Compound  Symmetry  System  Method  Result  observed
Cu3Au-type VPt3  -  -0.5% biaxial strain in the (111) plane  GGA-PBE  magnetic moment 0.31 Bohr magnetons per atom  unstrained VPt3 (Cu3Au type, Pm-3m): saturation moment per atom = 0.0253 μB (atomically ordered)
Ba2ZrSnO6  P4/mmm  -  rigid-ion Morse (force field)  lowest ω_opt(Γ) (< 0 if imaginary) 96.55 1/cm  -
CdGeTe2  I4/mcm  -  LDA  Fermi-level density of states 0.415 states/eV per atom  -
SrMn2As2  P-3m1  spins ferromagnetic  LDA  V/N 18.6 Å³/atom  -